Simulation summary

When Mg4SiGeO8 in Pmc21 is calculated with PBE0 (remark: doubtful: it includes the strain energy of another functional's geometry), the energy relative to the composition-weighted average of Mg2SiO4 and Mg2GeO4 in their Pnma forms is 3.390 meV/atom.
We ran BLYP+D3(BJ) on Mg8Si3GeO16 in Pm (remark: doubtful: it includes the strain energy of another functional's geometry) and found that its energy relative to the composition-weighted average of Mg2SiO4 and Mg2GeO4 in their Pnma forms is 3.418 meV/atom.